Computed values

formula	symmetry	case	functional	result
triclinic La₅Y₁₁O₂₄	P1	-	r²SCAN	ε_s 14.4
tetragonal BaNd₂Sc₂O₇	P4₂/mnm	-	r²SCAN	root-mean-square displacement of oxygen along the c axis at 298 K 0.086 Å; rms displacement of O perpendicular to c at 298 K 0.084 Å
Ba2YBiO6	R-3	-	r²SCAN	electronic dielectric constant 4.36; ionic part of the relative permittivity 19.3; index of refraction 2.09; double refraction 0.016; reflectivity below the band gap 0.124; electronic contribution to the polarizability 20.0 Å³ per formula unit
monoclinic BaY₂F₈	C2/m	mobile electrons	HSE06 with spin–orbit coupling	thermoelectric power at 900 K and a carrier density of 1e+18 cm⁻³ -700 μV K⁻¹; thermoelectric power at 900 K and a carrier density of 1e+19 cm⁻³ -502 μV K⁻¹; thermoelectric power at 900 K and a carrier density of 1e+20 cm⁻³ -310 μV K⁻¹; thermoelectric power at 900 K and a carrier density of 1e+21 cm⁻³ -152 μV K⁻¹